First-principles data

r²SCAN+rVV10 gives a single Zn atom adsorbed on Si(111) with a monolayer of Cl (one atop each top-layer Si atom) a minimum adatom–Cl distance in the ground-state adsorption geometry of 3.75 angstrom, an elevation above the unadsorbed surface's outermost atom at the energetically lowest site of 3.04 angstrom, a Bader charge in the most favourable adsorption site of 0.03 e and a magnitude of the adatom's Hirshfeld magnetic moment (spin only) at the lowest-energy site of 0.00 μB.